First-principles data

formula & space group & system & theory & remark & result \\
\hline
Bi3 S6 Sb1 & P2$_1$/m & - & r²SCAN+rVV10 & - & density 6.02 g/cm³; energy above competing phases 32 meV/atom; cohesive energy 3.28 eV/atom \\
Ag1 Al8 O48 Y23 & Pm & - & r2SCAN meta-GGA & - & energy of formation -3.60 eV/atom \\
Os1 Re3 Y1 Zr1 & P6$_3$mc & - & r2SCAN meta-GGA & - & shear modulus 66.1 GPa; Young's modulus 182 GPa \\
C6 K2 N8 O1 & Fddd & - & r2SCAN meta-GGA & with most of the surface rearranged & mean surface energy of the equilibrium shape 0.42 J/m²; share of the equilibrium shape on its main form of face 57 %; flatness of the equilibrium shape 1.26; elongation of the equilibrium shape 2.55; formation energy of a 5 nm particle -0.248 eV per atom \\
Mn8 Sn5 & Pnma & - & r2SCAN meta-GGA & - & density 7.15 g/cm³; energy above competing phases 6 meV/atom; cohesive energy 3.30 eV/atom; states at Fermi level 0.52 per eV per atom \\
Ir7Be4Si3 & R-3m & - & r2SCAN meta-GGA & - & energy of formation -0.74 eV/atom \\
Ba2 La1 N2 & R$\bar{3}$m & - & r2SCAN meta-GGA & - & volume 27.7 Å³/atom \\
As5 S1 Th3 & Pmmn & (001) facet & RPBE & - & adsorption energy of OH by RPBE -0.14 eV; adsorption energy of H less that of OH by RPBE -0.05 eV \\
NiAs-type RhTe & - & (11$\bar{2}$0) facet & r2SCAN meta-GGA & - & surface energy 0.43 J/m2 \\
Hf1 O8 Sn3 & P2/c & - & r2SCAN meta-GGA & - & net moment 0.00 μB/atom \\
Rb1 Se1 Te1 Y1 & R3m & (10$\bar{1}$4) facet & r2SCAN meta-GGA & - & surface energy 0.30 J/m2 \\
Ba6 Ge4 K2 Te5 & C2 & (121) facet & r²SCAN+rVV10 & perhaps lowered by a distortion & surface energy 0.43 J/m2 \\